Simulation summary

At the r²SCAN with a full core hole level, an O atom (neighbours Zn at 1.93 Å (which has 3 O), Zn at 2.02 Å (4 O), In at 2.10 Å (5 O), In at 2.25 Å (6 O); 2.25 Å from the defect) at an O vacancy (charge +2; the missing O was bonded to 1 In and 3 Zn; nearest metals Zn at 1.9 Å, Zn at 2.1 Å, In at 2.6 Å, Zn at 2.9 Å and Ga at 3.3 Å) in non-crystalline InGaZnO₄ formed by cooling at 270 kelvin per picosecond (broadening of 1 eV, energy axis shifted so the ZnO peak matches experiment) (remark: not checked against measurements; a learned potential made the glass; includes a lasting rearrangement of the glass) shows an O K-edge XAS peak cross-section (1st of 3 peaks) of 1.09 Mb, an O K-edge absorption cross section at the 2nd of 3 peaks of 0.83 Mb and an O K-edge XANES intensity at the top of peak 3 of 3 (as a cross section) of 0.44 Mb.